| Compound | Symmetry | System | Method | Remark | Computed band gap [eV] | measured |
|---|---|---|---|---|---|---|
| SrMgPt₂Sn (100) | I-4m2 | 8.7 Å thick | TM | - | 0.00 | - |
| YPtPdIn | - | (110) film, about 12 Å thick | HSE06 hybrid DFT | - | 0.00 | - |
| InGaSb₂ (100) | Pmn2₁ | 11.1 Å thick | DFT (PBEsol) | - | 0.52 | bulk Ga0.5In0.5Sb (alloy, F-43m): band gap 0.43 eV |
| Ag₃VS₃Se | R3m | - | HSEsol | - | 1.68 | - |
| V₆WO₁₂ (10-11) | R-3 | 11.2 Å thick | r2SCAN meta-GGA | - | 0.00 | - |
| ScHfZr2 | Pnma | (001) surface, 12.8 Å film | DFT (PBEsol) | - | 0.00 | - |
| VCdI₄ | C2/m | freestanding sheet, 2-layer | HSE06+D3 | - | 2.45 | - |
| HfZr₂Se₂Te₄ | Cm | - | GAM | - | 0.00 | - |
| LaAu₂ZnGa₂ (11-20) | P-3m1 | 8.8 Å thick | HSE06 hybrid DFT | - | 0.00 | - |
| HgMg2Se2Te | P3m1 | - | B3PW91 | - | 1.48 | - |
| Cd₂Hg₂ZnSe₅ | I-4m2 | - | HISS | - | 1.09 | - |
| Pd₄AuSn (110) | C2/m | 3.6 Å thick | HSE06 hybrid DFT | - | 0.00 | - |
| Z-phase TaCrN | P4/nmm | - | HSEsol | - | 0.00 | - |
| TlNi3O6 | C2/m | (100) surface, 9.4 Å film | HSE06 hybrid DFT | doubtful | 1.36 | - |
| Ti₄AlSiN₂ (11-20) | P-6m2 | 7.4 Å thick | HSE06 hybrid DFT | - | 0.00 | - |
| InGa₄PSb₄ (11-20) | R3m | 6.4 Å thick | HSE06 hybrid DFT | - | 0.66 | - |
| Ru₃Pt₂Ag | Cm | - | HSE06 hybrid DFT | - | 0.00 | - |
| TlTaSe₃ (010) | Pnma | 3.6 Å thick | HSE12 | - | 2.02 | - |
| La₂Zn₆Ge₃ (10-10) | P-62m | 19.7 Å thick | HSE06 hybrid DFT | - | 0.00 | - |
| ZrMo₂SiC₄ (11-20) | P3m1 | 8.5 Å thick | HSE06 hybrid DFT | - | 0.00 | - |
| LiBaP | P-6m2 | - | HISS | - | 1.60 | - |
| SrCuP (11-20) | P-6m2 | 14.1 Å thick | HSE06 hybrid DFT | doubtful | 0.44 | - |
| TiTe₅ | Cmcm | freestanding sheet, 2-layer | optB86b-vdW | - | 0.00 | - |
| Zr₂CoGe (001) | P2₁/m | 20.6 Å thick | HSE06 hybrid DFT | - | 0.00 | - |
| tungsten dioxide (WO₂) | P2₁/c | - | r2SCAN meta-GGA | - | 0.00 | - |
| In₃Ga₃AsP₅ | Pm | - | HSE06 hybrid DFT | - | 1.73 | - |
| LiSnBr3 | Cmc21 | sheet, 2 layers | DFT-LDA | - | 2.64 | - |
| In5NP4 | R3m | - | vdW-DF3-opt2 | - | 0.00 | - |
| Hf2NbC3 | I4/mmm | (001) surface, 20.4 Å film | DFT-LDA | - | 0.00 | - |
| Ga₃SiCN₃ | Pm | - | HSE06 hybrid DFT | - | 3.87 | - |
| Na₃LiWO₅ | P-1 | - | r²SCAN+D3(BJ) | - | 3.98 | - |
| Ga2S2Te | R-3m | sheet, 1 layer | HSE06+D3(BJ) | - | 0.00 | - |